{"compound": "Ga3InP2Sb2", "space_group": "No. 5", "method": "LDA", "ΔEf [eV atom⁻¹]": -0.2}
{"compound": "AlAsIn3P3", "space_group": "No. 38", "method": "r2SCAN", "ΔEf [eV atom⁻¹]": -0.4}